compound, system, functional, remark, short lattice constant of the pseudocubic cell [Å], intermediate edge length of the pseudocubic cell [Å], pseudocubic long-axis length [Å]
"vacancy-compensated Eu-doped HfO₂ (monoclinic, P21/c) with 6.25% Eu on cation sites and 1.56% vacancies on O sites", "stress-free, Hf₃₀Eu₂O₆₃ SQS supercell, one configuration", HSE06, not checked against measurements, 5.168, 5.189, 5.333
"Al-Ta co-doped Pbcn Hf₀.₅Zr₀.₅O₂ (3.12 cat.% Al, 3.12 cat.% Ta)", "stress-free, Hf₁₅Zr₁₅AlTaO₆₄ SQS supercell, one configuration", r²SCAN+rVV10, not checked against measurements, 4.934, 5.179, 5.659
m-phase ZrO₂ (P21/c) with a cerium content of 3.12% of all cations, "stress-free, Zr₃₁CeO₆₄ SQS supercell, one configuration", GGA-PBEsol, -, 5.143, 5.219, 5.308
Ga-doped antipolar orthorhombic Pbca ZrO₂ with 6.25% Ga on the cation sites and 1.56% charge-compensating O vacancies on the O sites, "stress-free, Zr₃₀Ga₂O₆₃ SQS supercell, one configuration", r²SCAN+rVV10, not checked against measurements, 5.024, 5.083, 5.238